First-principles data

crystal & symmetry & theory & formation energy [eV per atom] \\
\hline
Y$_{2}$RhAl$_{8}$ & P4/mmm & PBEsol & -0.56 \\